| Compound | Symmetry | Theory | Average DOS within approximately ±0.2 eV of the Fermi level [states/eV per atom] | Near-EF spin polarization [%] | max. atomic spin moment ms [Bohr magnetons] |
|---|---|---|---|---|---|
| L12 NiPt3 | Pm-3m | optB88-vdW | 1.685 | -44.20 | 0.756 |